| formula | space group | system | method | result |
|---|---|---|---|---|
| wurtzite AlN | P63mc | Ge on Al's site next to interstitial N, charge -2, atom: N with 1 Ge at 1.76 Å and 4 Al at 2.03 to 2.09 Å, part of the defect | DFT-r2SCAN | Bader charge of N (ground state) -2.05 e; change in the Bader charge of N (from the perfect crystal) 0.36 e |
| β-Si3N4(0001) with 6.0 Cl and 6.0 NH per nm² | - | surface N atom (bonded to 3 Si; 3.2 Å below the surface's top heavy atom; one of 12 alike) | r2SCAN on r2SCAN+rVV10 geometries | Bader charge of N (ground state) -2.31 e; Bader charge of N (with the core hole, counting its charge) -1.72 e; range of the initial-state N 1s shifts over the like atoms (highest less lowest) 0.25 eV |
| wurtzite GaN | P63mc | O on N's site next to Sn on Ga's site, charge 0 | DFT-r2SCAN | Bader charge of N (mean over 2 atoms 3.5 Å from the defect's centre) -1.61 e; Bader charge of N (mean over 2 atoms 3.7 Å from the defect's centre) -1.60 e; Bader charge of Ga (mean over 2 atoms 4.1 Å from the defect's centre) 1.62 e; Bader charge of Ga (one atom 4.2 Å from the defect's centre) 1.62 e |
| clean (100) surface of TiN | - | surface N atom (bonded to 5 Ti, and to Si of the adsorbate; level with the adsorbate-free surface's top heavy atom) beside intact adsorbed Si2H6, at a coverage of 0.86/nm² | r2SCAN on r2SCAN+rVV10 geometries | Bader charge of N (ground state) -2.03 e; Bader charge of N (with the core hole, counting its charge) -1.64 e |